DFT results

Crystal; Space group; Functional; Calculated VBM–CBM gap [eV]; experiment
K3Sc(BO3)2; Pnnm; r²SCAN0; 6.0; -
SiPN3; P21; r2SCAN; 4.9; -
LaBiV2O8; I-4m2; HSE06; 4.6; -
CuIn5Se4S4; P-42m; DD-r²SCANH with spin-orbit coupling; 1.4; CuIn5Se4S4 (phase not stated): band gap = 1.3 eV (film, spray pyrolysis)
Cu2AlBSe4; I-4; r²SCANh; 2.6; -
CuPt-ordered In0.5Ga0.5Sb; R3m; HSEsol; 0.2; In0.5Ga0.5Sb (alloy, F-43m): band gap = 0.43 eV
3R-ZrCl2; -; HSE06+D3; 1.4; -
β-FeSi2; -; evGW0; 1.1; band gap = 0.85 eV (orthorhombic β, 298 K, direct)